Computed values

* tetragonal ZrTi2SnC (space group P4/mmm): r2SCAN avg. Bader charge (Zr) 1.37 e, avg. Bader charge (Ti) 1.24 e, avg. Bader charge (Sn) -1.58 e, avg. Bader charge (C) -2.27 e
* orthorhombic Ca8SnN2 (space group Immm): r2SCAN+rVV10 avg. Bader charge (Ca) 1.10 e, avg. Bader charge (Sn) -2.69 e, avg. Bader charge (N) -2.11 e
* orthorhombic Ca4In3Ge (space group Pmm2): r2SCAN avg. Bader charge (Ca) 1.36 e, avg. Bader charge (In) -1.26 e, avg. Bader charge (Ge) -1.65 e
* orthorhombic AcNpPO2 (space group Cmcm): r2SCAN avg. Bader charge (Ac) 2.21 e, avg. Bader charge (Np) 1.98 e, avg. Bader charge (P) -1.58 e, avg. Bader charge (O) -1.30 e
* Ba4Sn5Ge2 (space group P2/m): r2SCAN avg. Bader charge (Ba) 1.22 e, avg. Bader charge (Sn) -0.66 e, avg. Bader charge (Ge) -0.79 e
* tetragonal MgCdZn2Se4 (space group I-42m): r2SCAN+rVV10 avg. Bader charge (Mg) 1.64 e, avg. Bader charge (Cd) 0.80 e, avg. Bader charge (Zn) 0.84 e, avg. Bader charge (Se) -1.03 e
* orthorhombic CsCaP3O9 (space group Pnma): r2SCAN avg. Bader charge (Cs) 0.92 e, avg. Bader charge (Ca) 1.70 e, avg. Bader charge (P) 3.86 e, avg. Bader charge (O) -1.58 e
* tetragonal Mg2InSn (space group P4/mmm): r2SCAN avg. Bader charge (Mg) 1.45 e, avg. Bader charge (In) -1.22 e, avg. Bader charge (Sn) -1.68 e